With HSE06-D3(BJ)//r2SCAN+rVV10, we obtain for the etch reaction MnCl2(s) + 2 pyridine(g) → MnCl2(py)2(g) (py = pyridine) of MnCl2 bulk phase in R-3m (remark: only r2SCAN+rVV10 has a lab check's verdict) an overall reaction energy per atom removed of 0.09 eV.
Calculations on the reaction In* + 3 F* + Hacac(g) → In vacancy + InF2(acac)(g) + HF(g) at a top In atom (originally bonded to 3 O and 3 F) on fluorinated bixbyite In2O3(111) with 3.4 F/nm² (1.78 nm² cell) with ωB97M-V//r2SCAN+rVV10 (remark: r2SCAN+rVV10 missed its lab check on which materials etch) yield an overall reaction energy per atom removed of 5.68 eV.
Calculations on the reaction Ni* + 2 Cl* + en(g) → Ni vacancy + NiCl2(en)(g) (en = ethylenediamine) at a top Ni atom (originally bonded to 5 Cl) on (10-14) facet of NiCl2 (1.44 nm² cell) with HSE06-D3(BJ)//r2SCAN+rVV10 (remark: not checked against measurements) yield an overall reaction energy per atom removed of 0.99 eV.
With HSE06-D3(BJ)//r2SCAN+rVV10, we obtain for the reaction Zr* + 4 F* + 2 HBr(g) → Zr vacancy + ZrF2Br2(g) + 2 HF(g) at a top Zr atom (originally bonded to 6 F) on (-111)-oriented β-ZrF4 surface (1.80 nm² cell) (remark: r2SCAN+rVV10 missed its lab check on which materials etch) an overall reaction energy per atom removed of 2.66 eV.
Calculations on the reaction Sc* + 3 F* + 2 Sn(acac)2(g) → Sc vacancy + ScF(acac)2(g) + 2 SnF(acac)(g) at a top Sc atom (originally bonded to 6 F) on sixfold-coordinated site on ScF3(100) (1.62 nm² cell) with rev-vdW-DF2//r2SCAN+rVV10 (remark: r2SCAN+rVV10 missed its lab check on which materials etch; includes a rearrangement of the surface; the vacancy's form may be peculiar to r2SCAN+rVV10) yield an overall reaction energy per atom removed of 2.83 eV.
Calculations on the etch reaction MgCl2(s) + 2 NH3(g) → Mg(NH2)2(g) + 2 HCl(g) of MgCl2 bulk phase in R-3m with ωB97M-V//r2SCAN+rVV10 (remark: only r2SCAN+rVV10 has a lab check's verdict) yield an overall reaction energy per atom removed of 5.70 eV.
Calculations on the reaction Al* + 3 F* + 2 HCl(g) → Al vacancy + AlFCl2(g) + 2 HF(g) at a top Al atom (originally bonded to 3 F and 3 O) on fluorinated α-Al2O3(0001), with 10.2 F per nm² (in a rebuilt form of the surface, 1.37 nm² cell) with rev-vdW-DF2//r2SCAN+rVV10 (remark: r2SCAN+rVV10 missed its lab check on which materials etch; the starting site has a lower form; the surface has many rebuilt forms, and lower ones may exist) yield an overall reaction energy per atom removed of 4.50 eV.
With r2SCAN+rVV10, we obtain for the reaction Hf* + 4 F* + 4 Si(CH3)3(OCH3)(g) → Hf vacancy + Hf(OCH3)4(g) + 4 SiF(CH3)3(g) at a top Hf atom (originally bonded to already come out onto the surface, 6.3 Å from its site, and has 6 F) on fluorine-terminated m-HfO2(-111) with a F surface density of 18.3 nm⁻² (in a rebuilt form of the surface, 1.31 nm² cell) (remark: this method missed its lab check on which materials etch; the surface has many rebuilt forms, and lower ones may exist; the surface is metastable, as it has a lower form) an overall reaction energy per atom removed of 2.55 eV.
Calculations on the reaction Zr* + 4 F* + 2 CH4(g) → ZrF2(CH3)2(g) + 2 HF(g) at the added Zr atom (originally bonded to 6 F) on β-ZrF4(100) with one added ZrF4 unit (1.54 nm² cell) with rev-vdW-DF2//r2SCAN+rVV10 (remark: r2SCAN+rVV10 missed its lab check on which materials etch) yield an overall reaction energy per atom removed of 6.11 eV.
Calculations on the etch reaction Cu(s) + Hhfac(g) + PMe3(g) → Cu(hfac)(PMe3)(g) + 0.5 H2(g) of bulk Cu in Fm-3m with r2SCAN+rVV10 yield an overall reaction energy per atom removed of -0.05 eV.
Calculations on the reaction Co* + 2 Cl* + CO(g) → Co vacancy + CoCl2(CO)(g) at a top Co atom (originally bonded to 5 Cl) on (10-14) facet of CoCl2 (1.49 nm² cell) with HSE06-D3(BJ)//r2SCAN+rVV10 (remark: not checked against measurements; another spin state is close in energy) yield an overall reaction energy per atom removed of 2.95 eV.
Calculations on the reaction Hf* + 4 F* + SiI4(g) → Hf vacancy + HfF3I(g) + SiFI3(g) at a top Hf atom (originally bonded to 6 F) on (100) facet of HfF4 (1.52 nm² cell) with RPBE//r2SCAN+rVV10 (remark: r2SCAN+rVV10 missed its lab check on which materials etch) yield an overall reaction energy per atom removed of 0.67 eV.
Calculations on the reaction Ca* + 2 F* + SiCl4(g) → Ca vacancy + CaFCl(g) + SiFCl3(g) at a top Ca atom (originally bonded to 7 F) on (111) facet of CaF2 (1.52 nm² cell) with rev-vdW-DF2//r2SCAN+rVV10 (remark: r2SCAN+rVV10 missed its lab check on which materials etch) yield an overall reaction energy per atom removed of 5.27 eV.
With r2SCAN+rVV10, we obtain for the reaction Hf* + 4 F* + 2 CH3CN(g) → Hf vacancy + HfF4(CH3CN)2(g) at a top Hf atom (originally bonded to already come out onto the surface, 6.3 Å from its site, and has 6 F) on fluorine-terminated m-HfO2(-111) with a F surface density of 18.3 nm⁻² (in a rebuilt form of the surface, 1.31 nm² cell) (remark: not checked against measurements; the surface has many rebuilt forms, and lower ones may exist; the surface is metastable, as it has a lower form) an overall reaction energy per atom removed of 1.46 eV.
Calculations on the reaction Ga* + 3 F* + 2 Al(CH3)3(g) → Ga vacancy + GaF(CH3)2(g) + 2 AlF(CH3)2(g) at a top Ga atom (originally bonded to 6 F) on GaF3(01-12) at its sixfold site (2.01 nm² cell) with rev-vdW-DF2//r2SCAN+rVV10 (remark: r2SCAN+rVV10 missed its lab check on which materials etch) yield an overall reaction energy per atom removed of 0.90 eV.
Calculations on the reaction In* + 3 F* + 3 SiBr4(g) → In vacancy + InBr3(g) + 3 SiFBr3(g) at a top In atom (originally bonded to 6 F) on (01-12) facet of InF3 (1.17 nm² cell) with RPBE//r2SCAN+rVV10 (remark: r2SCAN+rVV10 missed its lab check on which materials etch) yield an overall reaction energy per atom removed of -0.35 eV.
Calculations on the reaction Al* + 3 F* + pyridine(g) → AlF3(py)(g) (py = pyridine) at the added Al atom (originally bonded to 5 F) on α-AlF3(01-12) with a single AlF3 ad-unit (1.92 nm² cell) with r2SCAN+rVV10 (remark: not checked against measurements) yield an overall reaction energy per atom removed of 1.51 eV.
Calculations on the etch reaction 1/2 Y2O3(s) + 3 HCl(g) + CO(g) → YCl3(CO)(g) + 1.5 H2O(g) of Y2O3 bulk phase in Ia-3 with r2SCAN+rVV10 yield an overall reaction energy per atom removed of 0.56 eV.
Calculations on the etch reaction LaF3(s) + 2 iPrOH(g) → LaF(OiPr)2(g) + 2 HF(g) of LaF3 bulk phase in P-3c1 with r2SCAN+rVV10 yield an overall reaction energy per atom removed of 5.85 eV.
Calculations on the reaction Sn* + 4 F* + 2 Sn(acac)2(g) → Sn vacancy + SnF2(acac)2(g) + 2 SnF(acac)(g) at a top Sn atom (originally bonded to 6 F) on (001) facet of SnF4 (1.65 nm² cell) with r2SCAN+rVV10 (remark: this method missed its lab check on which materials etch) yield an overall reaction energy per atom removed of 3.06 eV.
Calculations on the reaction Ga* + 3 F* + Hacnac(g) → Ga vacancy + GaF2(acnac)(g) + HF(g) (acnac = 4-iminopent-2-en-2-olate) at a top Ga atom (originally bonded to 3 F and 2 O) on fluorine-passivated β-Ga2O3(010) with 11.6 fluorine atoms per nm² (1.37 nm² cell) with RPBE//r2SCAN+rVV10 (remark: r2SCAN+rVV10 missed its lab check on which materials etch; the surface is metastable, as it has a lower form) yield an overall reaction energy per atom removed of 1.42 eV.
Calculations on the reaction Zn* + 2 F* + H(Me2amd)(g) → Zn vacancy + ZnF(Me2amd)(g) + HF(g) (Me2amd = N,N'-dimethylacetamidinate) at a top Zn atom (originally bonded to 4 F and 1 O) on fluorinated w-ZnO(10-10) (11.9 F/nm²) (1.34 nm² cell) with HSE06-D3(BJ)//r2SCAN+rVV10 (remark: r2SCAN+rVV10 missed its lab check on which materials etch; the surface is metastable, as it has a lower form) yield an overall reaction energy per atom removed of 2.41 eV.
With ωB97M-V//r2SCAN+rVV10, we obtain for the reaction Al* + 3 F* + 3 H2(g) → Al vacancy + AlH3(g) + 3 HF(g) at a top Al atom (originally bonded to 4 F and 2 O) on non-crystalline AlOF (in a rebuilt form of the surface, 1.39 nm² cell) (remark: r2SCAN+rVV10 missed its lab check on which materials etch; one site of one small amorphous model) an overall reaction energy per atom removed of 10.45 eV.
With r2SCAN+rVV10, we obtain for the reaction Cu* + CH3OH(g) → Cu vacancy holding 1 H + Cu(OCH3)(g) at a top Cu atom (originally bonded to 1 O) on pristine Cu2O(111) surface (1.24 nm² cell) (remark: this method missed its lab check on which materials etch; its electronic state is in doubt) an overall reaction energy per atom removed of 2.96 eV.
With RPBE//r2SCAN+rVV10, we obtain for the etch reaction Mo(s) + 2 Hacac(g) → Mo(acac)2(g) + H2(g) of bulk Mo in Im-3m (remark: only r2SCAN+rVV10 has a lab check's verdict) an overall reaction energy per atom removed of 1.61 eV.
With RPBE//r2SCAN+rVV10, we obtain for the reaction Zn* + 2 F* + 2 Hacac(g) → Zn vacancy + Zn(acac)2(g) + 2 HF(g) at a top Zn atom (originally bonded to 5 F) on (110) facet of ZnF2 (1.65 nm² cell) (remark: r2SCAN+rVV10 missed its lab check on which materials etch) an overall reaction energy per atom removed of 1.30 eV.
With RPBE//r2SCAN+rVV10, we obtain for the etch reaction PbF2(s) + Hhfac(g) → PbF(hfac)(g) + HF(g) of PbF2 bulk phase in Fm-3m (remark: only r2SCAN+rVV10 has a lab check's verdict) an overall reaction energy per atom removed of 1.16 eV.